First-principles data

[r²SCAN ΔSCF on r²SCAN+rVV10 geometries] bare, unpassivated (110) RuAl, surface Ru atom (bonded to 6 Al and 4 Ru, and to N of the adsorbate; 0.2 Å above the adsorbate-free surface's top heavy atom) beside intact adsorbed MeNH2, coverage = 1.00/nm2 (remark: its lab check passed, but had no case like this): binding energy offset of the ruthenium 3d5/2 photoemission peak from the substrate's own peak = 0.24 eV, initial-state term of ΔEB(Ru 3d5/2) relative to the substrate line = 0.37 eV, final-state term of ΔEB(Ru 3d5/2) relative to the substrate peak = -0.13 eV